Simulation summary

We ran PBE on AlCu in P-6m2 (+2% uniaxial strain along [1-100], other dimensions held) and found that its mean NN distance is 2.602 Å, its d_min(Al–first shell) is 2.602 Å and its maximum first-shell Al–neighbour separation r_max is 2.839 Å.

We ran r²SCAN+rVV10 on bracewellite (HCrO2) and found that its highest spin moment of any atom is 2.911 μ_B.

When a sheet of Sc2BiSbSe4Te2 (+1% biaxial strain in its plane) is calculated with WC, the hole effective mass (harmonic mean over directions) is 0.400 m0.

When Mo3ReS5Se3 in Pm (+2% uniaxial strain along [010], other dimensions held) is calculated with PBE+D3(BJ), the strain energy E_s is 2.902 meV/atom and the uniaxial stress (tension positive) is 2.583 GPa.